| Crystal | Symmetry | System | Theory | Remark | Result |
|---|---|---|---|---|---|
| gas-phase reaction of SiH2Cl2 and Si(CH3)3(N(CH3)2) yielding SiHCl2N(CH3)2 and SiH(CH3)3 | - | - | ωB97X-D3(BJ) | - | Si-H distance (reacting bond in the first reactant) 1.47 Å; Si-H Mayer bond order (reacting bond in the first reactant) 0.94; Hirshfeld charge on the Si in the first reactant 0.35 e; Si-N distance (reacting bond in the second reactant) 1.74 Å; Si-N Mayer bond order (reacting bond in the second reactant) 1.07; Hirshfeld charge on the Si in the second reactant 0.41 e |
| substitutional In on the Si site near the a-SiO2/a-InGaZnO4 interface, model 2 | - | 0.3 Å into the amorphous SiO2 from interface 1, at a site bonded to 4 O, Fermi level at the VBM of amorphous InGaZnO4, against tetragonal In and Si | DFT-r2SCAN | one site in one model; includes a wider rearrangement of the stack; not converged with the cell's size; not checked against measurements | formation energy (charge +1) 6.67 eV |
| near-interfacial O vacancy in the Al2O3/GaAs(001) heterostructure (Ga-terminated substrate) | - | 0.1 Å into the amorphous Al2O3 from interface 1, the upper cation-terminated (001) face of GaAs against Al2O3 | TASK | one site in one model; includes a wider rearrangement of the stack; a lower structure may be missing; the same calculation in HSE06 missed its lab check | transition level above valence band of GaAs (+2/0) 0.99 eV |
| Ti diffusion along the coincidence interface of Ru(0001) with two sheets of graphene | - | lattice-matched at 13:16 surface cells with a 13.9° twist, mismatch strain of -1% and -1% taken up by graphene | RPBE+D4 | the same calculation in r2SCAN missed its lab check; an idealized interface; its electronic state is unsure; its dispersion energy is unsure | migration barrier of the pair of substitutional Ti and a vacancy on Ru sites (along [2-1-10]) 1.78 eV; migration barrier of the pair of substitutional Ti and a vacancy on Ru sites (along [01-10]) 1.78 eV |
| Ni2Si | Pnma | dissolved Pt, rich limits set by the pure elements or spontaneous vacancies, ignoring other compounds | RPBE on r2SCAN geometries | the same calculation in r2SCAN missed its lab check | equilibrium activation energy of diffusion by Ni vacancies, from its most stable site (Ni-rich) 2.12 eV; equilibrium activation energy of diffusion by Ni vacancies, from its most stable site (Si-rich) 1.35 eV |
| gaseous LiCl | - | name: lithium chloride | G0W0@ωB97X-D3(BJ)//ωB97X-D3(BJ) | - | binding energy of occupied level 1 (counted from the highest, with levels of like energy grouped) 9.9 eV |
| 4H-SiC | - | complex formed by a H interstitial defect and a Si monovacancy, at the h site of Si, total magnetic moment 1 μ_B for q = 0 and 2 μ_B for q = -1 | HSE06 + one-dimensional multiphonon theory | may be a broken-symmetry spin state; the spin is unsure; other routes probably dominate; such values missed their lab check badly, and real capture can be far faster | direct multiphonon capture coefficient at 300 K (hole capture at charge -1) 3e-13 cm³/s; activation energy of the capture cross-section near 300 K (hole capture at charge -1) 0.02 eV |
| decomposition of chemisorbed or physisorbed CH3CHCHC to surface-bound CH3CCHC and H on Al/Ru-terminated RuAl(110) | - | - | RPBE//rev-vdW-DF2 | not checked against measurements | reaction energy (each species adsorbed separately) 0.20 eV |
| alpha-Al2O3 | R-3c | complex formed by a Cu interstitial defect and La substituting for Al, charge 0, spin 1/2, about C1 symmetry, nucleus: Cu with 3 O at 1.95 to 2.00 Å and 1 Al at 2.17 Å, part of the defect and with the most spin | PBEsol on HSE06 geometries | transition-metal guests' couplings missed their lab check; this charge is never the stable one | isotropic ⁶³Cu hyperfine coupling a 2862 MHz; axial ⁶³Cu hyperfine coupling b (A∥ = a + 2b) 43.4 MHz |
| product complex for the gas-phase ligand-exchange reaction AlH(CH3)2 + BBr3 → AlH(CH3)Br + BBr2CH3 | - | singlet state | r2SCAN-D4//ωB97X-D3(BJ) | not checked against measurements | enthalpy at 298 K relative to the separated reactants -238.1 kJ/mol |
| iodine-passivated Ge(100)-2×1 surface with one iodine atom on each dimer atom | - | etch step (*Ge)2(*GeI)GeI + HCl(g) → (*Ge)2GeICl + *GeHI (HCl breaking the Ge-Ge dimer bond), 1.28 nm² surface cell | rev-vdW-DF2//r2SCAN+rVV10 | r2SCAN+rVV10 missed its lab check on barriers | activation barrier (from the adsorbed state) 1.90 eV; transition-state energy (relative to the separated reactants) 1.72 eV; reverse barrier 0.82 eV |
| reaction ScCp3* → Sc(cyclo[CCHCHCHCH])Cp2* + H* on Al/Sc-terminated Al3Sc(111) precovered with 6.9 CH3 per nm² | - | surface cell area 2.03 nm² | r2SCAN+rVV10//rev-vdW-DF2 | the same calculation in rev-vdW-DF2 missed its lab check on clean surfaces' barriers; the surface itself rearranges; the layer rearranges into a higher form than its reference, and a lower one may exist; it binds differently on the clean surface | energy of the transition state less that on the clean surface, both relative to the gas 1.05 eV |
| α-cristobalite SiO2(101) with a surface Si-H density of 4.9 nm⁻² | - | etch step (*O)3SiH + HF(g) + H2O(g) → (*O)2SiHF + *OH + H2O(g) (HF breaking the Si-O back bond, with H2O as the proton's relay), 1.63 nm² surface cell | r2SCAN+rVV10 | this method missed its lab check on barriers | activation barrier (from the adsorbed state) 0.78 eV; transition-state energy (relative to the separated reactants) -0.06 eV; reverse barrier (from the adsorbed products) 0.47 eV |
| MgZnO2 (Pmc21) with Ce on 6.25% of the Zn sites (1.3×10²¹ cm⁻³) | - | ordered alloy, periodic array of neutral dopants, at the undoped r2SCAN lattice, no spin-orbit coupling | LAK on r2SCAN geometries | not checked against measurements | Fermi level above the conduction band edge (undoped host with as many electrons in jellium) 1.086 eV |
| single Zr atom adsorbed on clean ZrN(100) | - | - | transition-state theory on r2SCAN+rVV10 | this method missed its lab check on barriers; the program warned about an electronic state | rate per path of hopping in the easiest direction (25 °C) 1.3e-05 s⁻¹; rate per path of hopping in the easiest direction (100 °C) 0.037 s⁻¹; rate per path of hopping in the easiest direction (250 °C) 320 s⁻¹; rate per path of hopping in the easiest direction (400 °C) 49000 s⁻¹ |
| Rh(MeCp)(chd) adsorbed on Rh(111) precovered with 1.3 (MeCp) per nm² | - | 1.57 nm² cell, chd: 1,3-cyclohexadiene | r2SCAN+rVV10//rev-vdW-DF2 | the same calculation in rev-vdW-DF2 missed its lab check on clean surfaces; the slab's lower magnetic state isn't used | adsorption energy (negative if bound) -1.33 eV; change in adsorption energy from the clean surface (positive if weaker) 0.40 eV |